Relaxed structures from a DFT study of these cases:
- the reaction Hf(PMe3)* + PMe3(g) → Hf(PMe3)2* at a top Hf atom (originally bonded to 6 F) on amorphous HfOF2
- the reaction Hf(PMe3)2* + 4 F* → Hf vacancy + HfF4(PMe3)2(g) at a top Hf atom (originally bonded to 6 F) on amorphous HfOF2
- the reaction Hf* + 4 F* → Hf vacancy + HfF4(g) at a top Hf atom (originally bonded to 6 F) on amorphous HfOF2
- the reaction Hf* + 4 F* + 2 PMe3(g) → Hf vacancy + HfF4(PMe3)2(g) at a top Hf atom (originally bonded to 6 F) on amorphous HfOF2
- a top Hf atom (originally bonded to 6 F) carrying 1 PMe3 on amorphous HfOF2
- a top Hf atom (originally bonded to 6 F) carrying 2 PMe3 on amorphous HfOF2

They can include metastable forms and reference structures, such as a clean host or a free molecule. Learned potentials proposed many of the starting structures, and made any amorphous part.

A slab (C6F52H18Hf26O26P2), relaxed in r2SCAN+rVV10 with the first 36 atoms held:
130
Lattice="11.8 0 0 0 11.8 0 0 0 32.5" pbc="T T F"
F 8.302 3.018 6
F 3.425 2.494 6.614
F 1.346 1.052 7.099
F 0.21 4.776 7.08
F 6.943 0.965 7.198
F 10.165 1.207 7.404
F 5.303 10.45 7.397
O 11.278 10.572 7.471
O 2.032 9.123 7.688
Hf 8.49 2.426 7.787
F 11.496 7.227 7.981
Hf 2.991 1.745 8.289
F 5.58 5.36 8.307
F 3.144 11.524 8.331
F 10.253 3.521 8.374
Hf 11.736 0.439 8.486
Hf 0.27 9.194 8.462
Hf 3.799 9.376 8.499
O 4.122 7.472 8.623
O 7.626 3.801 8.783
Hf 11.379 5.32 8.775
F 4.939 1.356 8.904
F 7.758 10.149 8.856
Hf 6.371 11.631 8.862
F 3.465 3.66 9.016
F 1.748 5.72 8.99
F 9.46 5.774 9.131
O 8.056 1.02 9.328
O 1.35 1.747 9.431
Hf 3.831 5.732 9.371
F 10.28 8.85 9.618
Hf 7.201 5.455 9.745
O 7.505 7.398 9.68
O 0.691 10.729 9.743
O 5.174 10.18 9.813
O 10.751 1.074 10.111
F 0.131 4.134 10.295
F 2.731 9.268 10.294
Hf 8.41 8.908 10.484
F 11.511 6.672 10.557
O 5.392 5.477 10.724
F 6.228 0.197 10.881
F 9.164 10.903 10.949
Hf 8.938 1.144 11.106
F 3.414 11.648 11.105
Hf 0.348 2.265 11.226
F 3.13 6.306 11.189
F 9.838 2.927 11.33
F 7.266 2.514 11.503
F 8.01 5.134 11.564
Hf 1.573 10.563 11.62
F 4.775 8.18 11.693
O 2.171 2.946 11.761
O 7.024 9.577 11.776
Hf 5.071 10.374 11.866
F 4.765 2.511 12.194
O 9.22 8.168 12.18
O 0.453 9.031 12.152
O 0.789 0.505 12.273
Hf 11.152 7.369 12.446
Hf 4.897 6.252 12.562
F 7.789 0.593 12.736
F 10.188 0.774 12.843
O 3.169 10.083 12.912
O 11.658 2.939 13.112
O 10.079 5.611 13.077
O 6.732 6.866 13.14
F 5.334 0.256 13.163
F 6.149 4.413 13.171
Hf 6.467 2.047 13.347
O 0.749 6.103 13.314
Hf 3.128 3.035 13.374
O 3.577 4.972 13.45
Hf 7.511 8.723 13.591
F 8.133 3.204 13.814
Hf 8.095 5.374 13.781
O 5.608 9.498 13.817
F 8.635 10.445 14.022
O 4.004 7.281 14.139
Hf 11.694 1.078 14.19
Hf 11.392 4.591 14.245
F 2.006 1.608 14.368
F 10.978 8.142 14.409
F 4.868 2.467 14.599
F 8.615 7.227 14.63
Hf 3.747 9.218 14.569
F 1.73 4.07 14.671
Hf 2.322 6.234 14.713
O 0.601 11.11 14.823
F 7.253 1.034 15.014
O 1.868 8.287 15.057
F 9.97 0.576 15.335
F 9.654 4.671 15.277
F 7.135 5.191 15.442
F 11.495 2.657 15.523
Hf 0.265 9.399 15.587
F 7.418 9.238 15.65
F 0.383 5.789 15.766
Hf 8.296 11.135 16.011
F 10.109 9.948 16.098
F 3.734 10.155 16.241
H 8.744 3.012 16.329
F 3.016 5.784 16.432
F 6.583 11.347 16.866
H 7.153 2.758 17.053
H 7.918 7.386 17.182
C 8.223 2.807 17.259
H 9.657 7.64 17.273
F 0.566 9.386 17.472
H 11.063 1.876 17.638
C 8.722 7.744 17.823
P 8.778 1.225 17.94
H 8.42 3.622 17.959
P 8.444 9.483 18.293
C 10.48 1.539 18.495
H 6.073 9.221 18.468
H 8.772 7.128 18.723
H 10.932 0.631 18.894
H 10.709 9.612 19.096
H 6.747 0.935 19.179
C 6.868 9.389 19.194
H 10.497 2.319 19.259
C 7.785 1.115 19.463
C 9.73 9.697 19.572
H 6.654 10.328 19.699
H 6.882 8.576 19.922
H 7.852 2.057 20.011
H 8.118 0.307 20.112
H 9.662 10.67 20.055
H 9.637 8.92 20.334

A slab (C6F52H18Hf26O26P2), relaxed in r2SCAN+rVV10 with the first 36 atoms held:
130
Lattice="11.8 0 0 0 11.8 0 0 0 32.5" pbc="T T F"
F 8.302 3.018 6
F 3.425 2.494 6.614
F 1.346 1.052 7.099
F 0.21 4.776 7.08
F 6.943 0.965 7.198
F 10.165 1.207 7.404
F 5.303 10.45 7.397
O 11.278 10.572 7.471
O 2.032 9.123 7.688
Hf 8.49 2.426 7.787
F 11.496 7.227 7.981
Hf 2.991 1.745 8.289
F 5.58 5.36 8.307
F 3.144 11.524 8.331
F 10.253 3.521 8.374
Hf 11.736 0.439 8.486
Hf 0.27 9.194 8.462
Hf 3.799 9.376 8.499
O 4.122 7.472 8.623
O 7.626 3.801 8.783
Hf 11.379 5.32 8.775
F 4.939 1.356 8.904
F 7.758 10.149 8.856
Hf 6.371 11.631 8.862
F 3.465 3.66 9.016
F 1.748 5.72 8.99
F 9.46 5.774 9.131
O 8.056 1.02 9.328
O 1.35 1.747 9.431
Hf 3.831 5.732 9.371
F 10.28 8.85 9.618
Hf 7.201 5.455 9.745
O 7.505 7.398 9.68
O 0.691 10.729 9.743
O 5.174 10.18 9.813
O 10.751 1.074 10.111
F 0.128 4.174 10.292
F 2.787 9.283 10.311
Hf 8.436 8.894 10.446
F 11.386 6.555 10.589
O 5.394 5.456 10.715
F 6.248 0.181 10.905
F 9.238 10.875 10.988
Hf 8.961 1.08 11.128
Hf 0.374 2.325 11.157
F 3.135 6.282 11.2
F 3.385 11.555 11.217
F 9.85 2.858 11.439
F 7.326 2.404 11.628
O 2.234 3.047 11.639
F 8.001 5.07 11.563
F 4.826 8.107 11.596
O 7.06 9.596 11.73
Hf 1.505 10.469 11.733
O 0.506 8.75 11.832
Hf 5.003 10.24 11.833
O 0.885 0.629 12.064
F 4.803 2.431 12.174
O 9.23 8.187 12.179
Hf 11.166 7.299 12.481
Hf 4.895 6.221 12.56
F 7.823 0.422 12.859
O 3.187 9.872 12.941
F 10.184 0.721 13.039
O 0.002 2.895 13.082
O 10.035 5.518 13.138
O 6.765 6.862 13.085
F 5.198 0.098 13.153
F 6.088 4.525 13.167
Hf 3.114 3.031 13.278
Hf 6.384 1.792 13.357
O 3.553 4.949 13.44
O 0.712 6.017 13.39
Hf 7.526 8.669 13.473
O 5.621 9.342 13.726
O 0.577 10.701 13.662
Hf 8.054 5.315 13.795
Hf 0.144 0.942 14.006
F 7.813 3.083 14.044
O 4.013 7.239 14.149
F 2.17 1.444 14.281
Hf 11.344 4.452 14.299
F 11.124 8.351 14.337
F 4.832 2.43 14.57
F 8.63 7.26 14.591
Hf 3.809 9.167 14.646
F 1.761 3.929 14.688
Hf 2.318 6.136 14.739
F 6.719 0.65 15.118
F 7.847 9.959 15.065
O 1.945 8.146 15.151
F 9.533 4.503 15.268
F 11.327 2.476 15.366
Hf 0.599 9.634 15.352
F 7.074 5.413 15.456
F 2.483 10.486 15.704
F 0.379 5.574 15.813
F 0.018 11.699 15.799
F 5.061 10.06 16.085
H 6.254 3.417 16.305
F 3.075 5.648 16.431
H 8.594 6.749 16.744
Hf 6.874 11.012 16.727
H 3.98 1.878 16.956
H 7.847 3.139 17.011
F 11.43 9.327 16.979
C 6.778 3.179 17.227
H 5.879 7.019 17.225
F 8.617 11.511 17.293
H 9.818 7.864 17.386
C 8.878 7.356 17.598
P 6.185 1.6 17.875
H 6.584 3.987 17.934
C 4.379 1.793 17.967
P 7.578 8.571 17.961
C 6.087 7.541 18.163
H 3.946 0.913 18.442
H 5.238 8.171 18.428
F 5.904 10.735 18.4
H 4.106 2.69 18.527
H 9.006 6.706 18.467
H 6.237 6.79 18.942
C 6.733 1.594 19.609
H 7.823 1.553 19.639
H 8.957 9.631 19.62
C 8.015 9.082 19.655
H 6.335 0.714 20.112
H 6.392 2.496 20.119
H 7.241 9.728 20.064
H 8.138 8.203 20.291

A slab (C6F52H18Hf26O26P2), relaxed in r2SCAN+rVV10 with the first 36 atoms held:
130
Lattice="11.8 0 0 0 11.8 0 0 0 32.5" pbc="T T F"
F 8.302 3.018 6
F 3.425 2.494 6.614
F 1.346 1.052 7.099
F 0.21 4.776 7.08
F 6.943 0.965 7.198
F 10.165 1.207 7.404
F 5.303 10.45 7.397
O 11.278 10.572 7.471
O 2.032 9.123 7.688
Hf 8.49 2.426 7.787
F 11.496 7.227 7.981
Hf 2.991 1.745 8.289
F 5.58 5.36 8.307
F 3.144 11.524 8.331
F 10.253 3.521 8.374
Hf 11.736 0.439 8.486
Hf 0.27 9.194 8.462
Hf 3.799 9.376 8.499
O 4.122 7.472 8.623
O 7.626 3.801 8.783
Hf 11.379 5.32 8.775
F 4.939 1.356 8.904
F 7.758 10.149 8.856
Hf 6.371 11.631 8.862
F 3.465 3.66 9.016
F 1.748 5.72 8.99
F 9.46 5.774 9.131
O 8.056 1.02 9.328
O 1.35 1.747 9.431
Hf 3.831 5.732 9.371
F 10.28 8.85 9.618
Hf 7.201 5.455 9.745
O 7.505 7.398 9.68
O 0.691 10.729 9.743
O 5.174 10.18 9.813
O 10.751 1.074 10.111
F 0.136 4.127 10.289
F 2.731 9.267 10.295
Hf 8.412 8.902 10.498
F 11.492 6.656 10.573
O 5.391 5.48 10.719
F 6.21 0.207 10.89
F 9.183 10.895 10.936
Hf 8.952 1.131 11.102
F 3.41 11.638 11.105
Hf 0.348 2.265 11.228
F 3.134 6.311 11.187
F 9.827 2.929 11.322
F 7.284 2.493 11.548
F 7.993 5.138 11.577
Hf 1.559 10.55 11.622
F 4.78 8.184 11.661
O 2.183 2.939 11.754
O 7.032 9.612 11.789
Hf 5.043 10.347 11.852
F 4.797 2.512 12.207
O 9.216 8.166 12.185
O 0.437 9.022 12.153
O 0.811 0.506 12.275
Hf 11.13 7.363 12.463
Hf 4.916 6.257 12.561
F 7.813 0.529 12.747
F 10.226 0.793 12.793
O 3.143 10.069 12.908
O 11.664 2.949 13.105
O 10.033 5.63 13.14
O 6.738 6.931 13.146
F 5.289 0.219 13.174
F 6.115 4.531 13.179
Hf 6.461 1.944 13.337
O 0.717 6.079 13.325
Hf 3.132 3.042 13.364
O 3.562 4.975 13.435
Hf 7.495 8.809 13.624
Hf 8.048 5.42 13.823
O 5.563 9.484 13.787
F 7.975 3.183 13.927
O 3.985 7.272 14.122
F 8.784 10.364 14.086
Hf 11.726 1.076 14.184
Hf 11.353 4.57 14.281
F 2.044 1.596 14.371
F 10.974 8.132 14.426
F 4.9 2.451 14.606
Hf 3.717 9.19 14.56
F 1.73 4.055 14.666
Hf 2.303 6.211 14.698
F 8.555 7.313 14.694
O 0.607 11.096 14.836
F 7.186 0.803 15.027
O 1.858 8.273 15.063
F 9.979 0.57 15.206
F 9.595 4.602 15.29
F 11.508 2.646 15.508
F 7.094 5.284 15.489
Hf 0.258 9.387 15.61
F 7.238 9.542 15.659
F 0.372 5.762 15.777
Hf 8.471 11.21 16.133
F 10.112 9.882 16.188
F 3.88 10.078 16.263
H 6.702 2.893 16.417
F 3.02 5.762 16.41
H 4.574 0.932 16.514
H 8.276 7.332 16.98
H 8.199 2.668 17.333
C 7.113 2.568 17.369
F 0.627 9.357 17.476
F 9.384 0.302 17.592
C 4.837 0.852 17.568
P 6.645 0.842 17.738
H 9.854 7.769 17.656
C 8.783 7.734 17.856
H 5.945 8.567 17.918
H 4.409 11.723 17.943
H 4.415 1.703 18.107
H 6.718 3.227 18.144
P 8.165 9.402 18.249
H 8.609 7.071 18.705
C 6.459 9.018 18.768
H 5.905 9.91 19.051
C 6.907 0.825 19.545
H 10.152 9.866 19.486
H 6.454 8.311 19.6
H 7.964 1.007 19.738
C 9.099 9.787 19.762
H 6.318 1.624 20
H 6.618 11.679 19.996
H 8.791 10.739 20.186
H 8.98 8.997 20.507

A slab (C6F52H18Hf26O26P2), relaxed in r2SCAN+rVV10 with the first 36 atoms held:
130
Lattice="11.8 0 0 0 11.8 0 0 0 32.5" pbc="T T F"
F 8.302 3.018 6
F 3.425 2.494 6.614
F 1.346 1.052 7.099
F 0.21 4.776 7.08
F 6.943 0.965 7.198
F 10.165 1.207 7.404
F 5.303 10.45 7.397
O 11.278 10.572 7.471
O 2.032 9.123 7.688
Hf 8.49 2.426 7.787
F 11.496 7.227 7.981
Hf 2.991 1.745 8.289
F 5.58 5.36 8.307
F 3.144 11.524 8.331
F 10.253 3.521 8.374
Hf 11.736 0.439 8.486
Hf 0.27 9.194 8.462
Hf 3.799 9.376 8.499
O 4.122 7.472 8.623
O 7.626 3.801 8.783
Hf 11.379 5.32 8.775
F 4.939 1.356 8.904
F 7.758 10.149 8.856
Hf 6.371 11.631 8.862
F 3.465 3.66 9.016
F 1.748 5.72 8.99
F 9.46 5.774 9.131
O 8.056 1.02 9.328
O 1.35 1.747 9.431
Hf 3.831 5.732 9.371
F 10.28 8.85 9.618
Hf 7.201 5.455 9.745
O 7.505 7.398 9.68
O 0.691 10.729 9.743
O 5.174 10.18 9.813
O 10.751 1.074 10.111
F 0.09 4.18 10.303
F 2.786 9.283 10.316
Hf 8.438 8.893 10.443
F 11.395 6.567 10.584
O 5.396 5.461 10.718
F 6.273 0.165 10.899
F 9.216 10.881 11.001
Hf 8.948 1.092 11.13
Hf 0.361 2.327 11.152
F 3.135 6.299 11.193
F 3.391 11.555 11.211
F 7.291 2.444 11.522
F 9.853 2.859 11.453
O 2.204 3.111 11.584
F 8.016 5.092 11.563
F 4.838 8.116 11.616
O 7.065 9.577 11.735
Hf 1.516 10.478 11.735
O 0.518 8.755 11.838
Hf 5.028 10.271 11.844
O 0.897 0.636 12.065
F 4.731 2.452 12.101
O 9.226 8.162 12.183
Hf 11.185 7.296 12.481
Hf 4.886 6.226 12.556
F 7.806 0.533 12.857
F 10.195 0.713 13.025
O 3.214 9.912 12.973
F 5.235 0.165 13.116
O 0.027 2.897 13.09
F 6.109 4.406 13.13
O 10.068 5.511 13.145
O 6.749 6.801 13.139
Hf 3.063 3.063 13.236
Hf 6.356 1.945 13.29
O 3.556 4.972 13.436
O 0.74 6.032 13.393
Hf 7.533 8.618 13.463
O 5.649 9.361 13.742
O 0.579 10.702 13.664
Hf 8.093 5.263 13.8
F 7.955 3.09 13.918
Hf 0.137 0.942 14.01
O 4.011 7.283 14.127
F 2.171 1.452 14.244
Hf 11.378 4.456 14.316
F 11.14 8.346 14.335
F 4.774 2.526 14.498
F 8.607 7.202 14.639
F 1.776 3.95 14.702
Hf 2.337 6.174 14.745
Hf 3.854 9.221 14.673
F 7.896 9.882 15.029
F 6.646 0.892 15.076
O 1.977 8.174 15.185
F 9.584 4.505 15.286
F 11.381 2.482 15.38
Hf 0.608 9.643 15.356
F 7.094 5.188 15.451
F 2.501 10.496 15.739
F 0.411 5.606 15.82
F 0.109 11.714 15.82
H 6.018 7.313 15.901
H 3.549 1.264 16.092
F 5.115 10.32 16.057
F 8.815 0.118 16.267
F 3.12 5.668 16.427
H 5.957 3.259 16.497
Hf 7.078 11.211 16.583
H 8.98 7.564 16.807
F 11.383 9.327 16.946
C 5.848 7.461 16.968
H 4.825 7.81 17.14
C 3.604 1.319 17.174
H 5.941 6.475 17.427
H 3.125 2.239 17.515
C 5.966 2.949 17.539
H 3.069 0.458 17.577
P 5.335 1.253 17.716
P 7.018 8.655 17.69
C 8.603 7.781 17.805
H 6.995 2.997 17.898
H 5.343 3.64 18.112
H 9.328 8.419 18.309
H 8.482 6.845 18.352
F 7.518 11.356 18.455
C 6.446 8.751 19.416
C 5.195 1.052 19.519
H 5.454 9.204 19.451
H 4.772 0.073 19.75
H 4.548 1.825 19.938
H 6.397 7.755 19.858
H 6.185 1.11 19.968
H 7.131 9.379 19.983

A slab (C6F52H18Hf26O26P2), relaxed in r2SCAN+rVV10 with the first 36 atoms held:
130
Lattice="11.8 0 0 0 11.8 0 0 0 32.5" pbc="T T F"
F 8.302 3.018 6
F 3.425 2.494 6.614
F 1.346 1.052 7.099
F 0.21 4.776 7.08
F 6.943 0.965 7.198
F 10.165 1.207 7.404
F 5.303 10.45 7.397
O 11.278 10.572 7.471
O 2.032 9.123 7.688
Hf 8.49 2.426 7.787
F 11.496 7.227 7.981
Hf 2.991 1.745 8.289
F 5.58 5.36 8.307
F 3.144 11.524 8.331
F 10.253 3.521 8.374
Hf 11.736 0.439 8.486
Hf 0.27 9.194 8.462
Hf 3.799 9.376 8.499
O 4.122 7.472 8.623
O 7.626 3.801 8.783
Hf 11.379 5.32 8.775
F 4.939 1.356 8.904
F 7.758 10.149 8.856
Hf 6.371 11.631 8.862
F 3.465 3.66 9.016
F 1.748 5.72 8.99
F 9.46 5.774 9.131
O 8.056 1.02 9.328
O 1.35 1.747 9.431
Hf 3.831 5.732 9.371
F 10.28 8.85 9.618
Hf 7.201 5.455 9.745
O 7.505 7.398 9.68
O 0.691 10.729 9.743
O 5.174 10.18 9.813
O 10.751 1.074 10.111
F 0.098 4.18 10.307
F 2.788 9.267 10.306
Hf 8.426 8.892 10.472
F 11.41 6.579 10.557
O 5.397 5.481 10.725
F 6.364 0.116 10.879
F 9.188 10.868 11
Hf 8.94 1.089 11.127
Hf 0.359 2.318 11.152
F 3.153 6.336 11.193
F 3.416 11.582 11.155
F 9.823 2.862 11.432
F 7.267 2.428 11.511
O 2.194 3.082 11.644
F 8.011 5.099 11.564
F 4.901 8.157 11.704
Hf 1.556 10.472 11.734
O 7.047 9.54 11.829
Hf 5.036 10.291 11.823
O 0.504 8.774 11.874
O 0.898 0.615 12.044
F 4.755 2.467 12.109
O 9.219 8.133 12.185
Hf 11.183 7.277 12.451
Hf 4.895 6.238 12.581
F 7.846 0.559 12.875
O 3.285 9.9 12.885
F 5.307 0.186 12.998
F 10.224 0.655 12.998
O 11.758 2.859 13.081
F 6.143 4.371 13.14
O 10.055 5.51 13.148
O 6.75 6.792 13.193
Hf 6.376 1.959 13.309
Hf 3.107 3.035 13.269
O 0.725 5.997 13.333
O 3.593 4.954 13.44
Hf 7.573 8.598 13.544
O 0.752 10.709 13.711
Hf 8.095 5.244 13.81
F 8.013 3.061 13.886
Hf 0.162 0.91 13.99
O 3.958 7.32 14.076
O 5.782 9.436 14.139
F 2.173 1.449 14.257
Hf 11.388 4.441 14.284
F 10.978 8.329 14.305
F 4.814 2.485 14.527
F 1.773 3.955 14.659
Hf 2.329 6.162 14.692
F 8.599 7.16 14.709
Hf 3.627 9.234 14.727
F 6.646 0.735 15.044
O 1.817 8.145 15.021
F 8.117 9.968 14.995
F 4.387 11.194 15.19
F 9.623 4.442 15.282
Hf 0.433 9.572 15.346
F 11.53 2.434 15.403
F 7.134 5.065 15.467
H 9.215 1.335 15.592
F 11.354 11.562 15.642
F 0.4 5.611 15.775
F 2.207 10.353 15.965
Hf 6.225 10.667 15.986
H 8.113 2.457 16.387
F 3.07 5.755 16.405
F 4.704 9.109 16.455
C 8.873 1.695 16.559
H 6.214 6.624 16.631
H 9.035 7.464 16.984
H 9.715 2.147 17.082
F 11.445 9.273 17.077
P 8.156 0.335 17.525
C 6.134 7.058 17.626
F 5.383 11.349 17.562
P 7.069 8.614 17.741
H 5.084 7.227 17.85
H 10.297 11.018 17.796
C 8.777 8.023 17.884
H 9.487 8.838 17.985
H 6.418 1.794 18.344
H 6.553 6.343 18.338
C 9.587 11.504 18.461
H 8.862 7.357 18.746
C 7.24 1.251 18.809
H 10.082 0.543 18.955
H 9.274 10.787 19.219
H 7.911 1.956 19.306
C 6.633 9.179 19.419
H 5.59 9.497 19.42
H 6.814 0.566 19.54
H 7.247 10.026 19.718
H 6.773 8.364 20.132

A slab (C6F52H18Hf26O26P2), relaxed in r2SCAN+rVV10 with the first 36 atoms held:
130
Lattice="11.8 0 0 0 11.8 0 0 0 32.5" pbc="T T F"
F 8.302 3.018 6
F 3.425 2.494 6.614
F 1.346 1.052 7.099
F 0.21 4.776 7.08
F 6.943 0.965 7.198
F 10.165 1.207 7.404
F 5.303 10.45 7.397
O 11.278 10.572 7.471
O 2.032 9.123 7.688
Hf 8.49 2.426 7.787
F 11.496 7.227 7.981
Hf 2.991 1.745 8.289
F 5.58 5.36 8.307
F 3.144 11.524 8.331
F 10.253 3.521 8.374
Hf 11.736 0.439 8.486
Hf 0.27 9.194 8.462
Hf 3.799 9.376 8.499
O 4.122 7.472 8.623
O 7.626 3.801 8.783
Hf 11.379 5.32 8.775
F 4.939 1.356 8.904
F 7.758 10.149 8.856
Hf 6.371 11.631 8.862
F 3.465 3.66 9.016
F 1.748 5.72 8.99
F 9.46 5.774 9.131
O 8.056 1.02 9.328
O 1.35 1.747 9.431
Hf 3.831 5.732 9.371
F 10.28 8.85 9.618
Hf 7.201 5.455 9.745
O 7.505 7.398 9.68
O 0.691 10.729 9.743
O 5.174 10.18 9.813
O 10.751 1.074 10.111
F 0.134 4.188 10.3
F 2.783 9.315 10.304
F 11.462 6.585 10.528
Hf 8.431 8.866 10.523
O 5.405 5.468 10.756
F 6.232 0.209 10.918
F 9.232 10.847 11.007
Hf 8.988 1.061 11.128
Hf 0.396 2.334 11.145
F 3.098 6.335 11.164
F 3.421 11.628 11.195
F 9.899 2.862 11.425
F 8.071 5.052 11.52
F 4.799 8.222 11.526
O 2.253 3.076 11.648
F 7.465 2.472 11.675
Hf 1.553 10.504 11.743
O 0.547 8.782 11.796
O 7.058 9.541 11.812
Hf 5.016 10.322 11.87
O 0.906 0.645 12.058
F 4.911 2.712 12.159
O 9.193 7.93 12.164
Hf 11.237 7.336 12.415
Hf 4.812 6.431 12.504
F 7.804 0.431 12.835
F 10.19 0.78 13.028
O 10.21 5.463 12.954
O 3.198 9.991 12.968
O 0.027 2.893 13.071
F 5.242 0.205 13.209
O 6.695 6.717 13.174
Hf 6.426 1.855 13.348
Hf 3.179 3.094 13.274
O 0.776 6.035 13.354
O 3.763 4.994 13.466
Hf 8.327 5.475 13.515
O 0.547 10.713 13.645
F 6.972 3.939 13.693
Hf 7.479 8.712 13.661
O 5.579 9.445 13.768
O 3.822 7.409 13.947
Hf 0.162 0.94 13.993
F 8.785 9.998 14.227
F 2.161 1.51 14.255
Hf 11.423 4.425 14.258
F 11.118 8.297 14.274
F 4.768 2.366 14.534
F 1.795 4.013 14.604
Hf 2.318 6.249 14.708
F 8.678 7.067 14.668
Hf 3.785 9.283 14.782
F 7.307 1.754 15.03
F 9.374 4.36 14.958
O 1.866 8.189 15.201
Hf 0.491 9.64 15.339
F 11.375 2.549 15.373
F 6.995 8.593 15.72
F 2.352 10.549 15.713
F 0.318 5.567 15.789
F 11.718 11.727 15.774
H 5.518 5.621 15.868
H 8.468 11.716 16.042
H 7.289 5.628 16.145
F 4.955 10.416 16.153
F 3.064 5.587 16.347
F 4.428 8.102 16.432
C 6.315 5.367 16.566
H 5.712 1.314 16.796
H 6.29 4.294 16.766
F 11.242 9.352 16.91
C 8.645 11.767 17.115
H 9.11 0.927 17.352
H 9.317 10.954 17.394
Hf 6 9.089 17.497
C 6.103 1.257 17.809
H 6.71 2.143 18.009
P 7.089 11.546 18.023
P 6.14 6.372 18.081
H 3.834 5.791 18.413
F 7.72 8.835 18.37
H 5.264 1.224 18.506
H 8.501 6.267 18.526
C 4.747 5.641 18.987
C 7.611 5.914 19.046
F 4.853 9.317 19.005
H 4.9 4.573 19.149
H 7.669 4.834 19.194
C 7.597 11.611 19.768
H 4.653 6.147 19.948
H 8.122 0.744 19.983
H 7.575 6.414 20.015
H 8.256 10.768 19.969
H 6.719 11.532 20.41
